DFT results

MgCd₂ZnS₄ [P3m1, No. 156] by PBEsol -> static permittivity 8.8
chalcopyrite magnesium germanium diphosphide by PBEsol (remark: doubtful) -> static permittivity 12.1
CdZn₂Te₃ [Cc, No. 9], (001) in-plane biaxial strain of -0.75% by PBEsol (remark: doubtful) -> static permittivity 11.6
NaGeCl₃ [R3c, No. 161], +2.25% biaxial strain in (0001), no Poisson relaxation by r2SCAN -> static permittivity 4.4
YScV₂O₈ [I-4m2, No. 119] by PBEsol -> static permittivity 15.8
BaSrSc₂Te₆ [Cm, No. 8] by r2SCAN -> static permittivity 16.0
Mg3CdO4 [Pmmm], -0.75% uniaxial strain along [100] by r²SCAN+D3(BJ) -> static permittivity 15.0
Ca2LaTaO6 [R-3], +1.6% biaxial strain in the (0001) plane by r2SCAN -> static permittivity 30.3; vs expt.: unstrained Ca(La0.5Ta0.5)O3 (alloy, perovskite, P21/c): static permittivity 23 (ceramic, microwave frequency)